First-principles data

According to r2SCAN, triclinic AlBa₂N₃Ni (P1̄, No. 2) has a volume of 20.0 Å³ per atom.
According to r2SCAN, hexagonal Al₃In₂N₅ (P6₃/mmc, No. 194) has a volume of 14.6 Å³ per atom.